At the HSE06 level, Pt₂Pd₂Zr₃As₄ [Fmm2] shows a mean nearest-neighbour (NN) distance of palladium for a coordination number of 7 of 2.623 Å.
According to r2SCAN+D3(BJ)-ATM, neutral Al_Sc (site 1 of 2) in Al₂GaSc₂N₅ [Imm2] (50-atom cell, chemical potentials of the pure elements) has an E_f of 0.31 eV.